Simulation summary

With DFT-PBEsol, we obtain for In2Te5 [I4/m] (remark: doubtful) a static εr of 24.6.